C8H5ClN4 (P-1) / rVV10 (remark: doubtful: the cell isn't fully relaxed) / calculated band gap 2.48 eV